formula	case	functional	remark	¹⁷O quadrupole coupling constant (C_Q) [MHz]
amorphous In-Ga-Zn oxide (In:Ga:Zn = 5:1:6)	O atom (bonded to 3 In; 3.08 Å from the defect) at an O vacancy (charge +2; the missing O was bonded to 2 In and 2 Zn; nearest metals In at 2.5 Å, Zn at 2.6 Å, Zn at 2.6 Å, Zn at 2.6 Å and In at 2.7 Å)	HSE06 on r2SCAN geometries	such values missed their lab check; a learned potential made the glass; the sign means little, as η is near 1	-3.47
amorphous InGaZnO4 cooled from the melt at 270 K/ps	O atom (bonded to 1 In, 1 Ga and 1 Zn at 1.84 to 2.04 Å), defect-free, melt-quenched sample 1	r2SCAN with semicore states	such values missed their lab check; a learned potential made the glass	5.80